First-principles data

According to r²SCAN, SnSi4 [#12] has an E_f of 0.09 eV/atom.
At the GGA-PBEsol level, LaScAg2F8 [I4/mmm] shows a Debye temperature ΘD from the average sound velocity of 302.5 K.
According to GGA-PBEsol, TiNbAl2 [Fm-3m] has a lowest ω_opt(Γ) (< 0 if imaginary) of 155.6 1/cm.
According to MS-B86bl, TiIr [#65] (remark: doubtful: it includes the strain energy of another functional's geometry) has an E_f of -0.91 eV/atom.
At the LDA level, YLiSTe [R-3m] shows a volume per atom of 23.5 Å3/atom.
At the r²SCAN level, Cd2Zn3O5 [R3m] shows a volume per atom of 13.4 Å3/atom.
According to rVV10, BaSb2Te4 [R-3m] has a GH of 18.77 GPa, an isotropic Young's modulus in the Voigt–Reuss–Hill (VRH) scheme of 47.56 GPa, an elastic stiffness coefficient c11 of 60.37 GPa, an elastic stiffness coefficient c12 of 16.83 GPa and an elastic stiffness coefficient c13 of 25.91 GPa.
According to optB88-vdW, Sr4Se2BrCl3 [#8] has an electron band mass of 0.29 m₀.
At the GGA-PBEsol level, defect chalcopyrite cadmium gallium selenide [#82] (in the unit cell of MnGa2Se4) shows a mean NN distance of 2.435 Å and a mean Cd-site bond distance (CN = 4) of 2.603 Å.
At the EV93 level, CaLa2SnO6 [#146] shows an average ε∞ of 4.283, an orientationally averaged refractive index in the long-wavelength limit of 2.070 and a birefringence Δn (ne − no) of -0.085.
According to GGA-PBEsol, V4AgCuC2 [#187] has a density of states within about 0.2 eV of the Fermi energy of 0.698 states/eV per atom, a GH of 79.49 GPa, an isotropic Young's modulus in the Voigt–Reuss–Hill (VRH) scheme of 208.4 GPa, an elastic stiffness coefficient c11 of 331.9 GPa, an elastic stiffness coefficient c12 of 123.0 GPa and an elastic stiffness coefficient c13 of 114.7 GPa.
At the HSE level, KBaBiWO6 [#216] shows an E_f of -2.10 eV/atom.